DFT results

Calculations on Sb migration by the vacancy mechanism in Ru2Al3 (I4/mmm) (on Al's site, paired with a vacancy of Al) with RPBE on r²SCAN geometries (remark: the same calculation in r2SCAN missed its lab check; an upper bound) yield an extrinsic diffusion activation energy (fixed vacancy concentration) of 0.86 eV. Calculations on Pd migration by the vacancy mechanism in MoP (P-6m2) (on P's site, paired with a vacancy of P) with PBEsol on r²SCAN geometries (remark: the same calculation in r2SCAN missed its lab check) yield an extrinsic diffusion activation energy (fixed vacancy concentration) of 1.69 eV. Calculations on bismuth diffusing by the vacancy mechanism in HfN (Fm$\bar{3}$m, cubic) (on the N sublattice, in a pair with one N vacancy) with RPBE on r²SCAN geometries (remark: the same calculation in r2SCAN missed its lab check) yield an extrinsic diffusion activation energy (fixed vacancy concentration) of 2.43 eV. With RPBE on r²SCAN geometries, we obtain for silver diffusing by the vacancy mechanism in TaN (P$\bar{6}$2m, hexagonal) (on the Ta sublattice, in a pair with one Ta vacancy) (remark: the same calculation in r2SCAN missed its lab check; may not be converged with the cell's size) an extrinsic diffusion activation energy (fixed vacancy concentration) of 3.92 eV. With optB86b-vdW on r²SCAN geometries, we obtain for Ir migration by the vacancy mechanism in TaSi2 (P6222) (on Ta's site, paired with a vacancy of Ta) (remark: the same calculation in r2SCAN missed its lab check; an upper bound; a lower path may be missing) an extrinsic diffusion activation energy (fixed vacancy concentration) of 5.30 eV. Calculations on Ta migration by the vacancy mechanism in W2C (P-31m) (on W's site, paired with a vacancy of W) with PBEsol on r²SCAN geometries (remark: the same calculation in r2SCAN missed its lab check) yield an extrinsic diffusion activation energy (fixed vacancy concentration) of 3.09 eV. Calculations on tin diffusing by the vacancy mechanism in TiTaN$_2$ (I4$_1$/amd, tetragonal) (alloy with ordered site occupancy, diffusing atom at a N lattice site, forming a pair with a missing N atom) with r²SCAN (remark: this method missed its lab check) yield an extrinsic diffusion activation energy (fixed vacancy concentration) of 1.92 eV. Calculations on iron diffusing by the vacancy mechanism in HfB$_2$ (P6/mmm, hexagonal) (on the Hf sublattice, in a pair with one Hf vacancy) with PBEsol on r²SCAN geometries (remark: the same calculation in r2SCAN missed its lab check; may not be converged with the cell's size; an upper bound) yield an extrinsic diffusion activation energy (fixed vacancy concentration) of 5.15 eV. With PBEsol on r²SCAN geometries, we obtain for nickel diffusing by the vacancy mechanism in NbAl$_3$ (I4/mmm, tetragonal) (on the Al sublattice, in a pair with one Al vacancy) (remark: the same calculation in r2SCAN missed its lab check) an extrinsic diffusion activation energy (fixed vacancy concentration) of 2.02 eV. Calculations on molybdenum diffusing by the vacancy mechanism in TiAl$_3$ (I4/mmm, tetragonal) (initial configuration Mo on Al site plus V(Al), ground-state pair has Mo shifted to the Ti site) with RPBE on r²SCAN geometries (remark: the same calculation in r2SCAN missed its lab check; a lower, disordered structure isn't counted; an upper bound) yield an extrinsic diffusion activation energy (fixed vacancy concentration) of 0.88 eV. Calculations on indium diffusing by the vacancy mechanism in RuAl (Pm$\bar{3}$m, cubic) (on the Ru sublattice, in a pair with one Ru vacancy) with r²SCAN (remark: this method missed its lab check; an upper bound) yield an extrinsic diffusion activation energy (fixed vacancy concentration) of 2.14 eV. With RPBE on r²SCAN geometries, we obtain for zirconium diffusing by the vacancy mechanism in PtAl$_2$ (Fm$\bar{3}$m, cubic) (on the Al sublattice, in a pair with one Al vacancy) (remark: the same calculation in r2SCAN missed its lab check) an extrinsic diffusion activation energy (fixed vacancy concentration) of 0.74 eV.